We ran r2SCAN+rVV10 on MgV₂S₄ (space group Fd3̄m) and found that its volume is 19 Å^3/atom.

When ThZr₃Pt₄ (space group Pmc2₁) is calculated with DFT (r2SCAN), the volume is 20 Å^3/atom.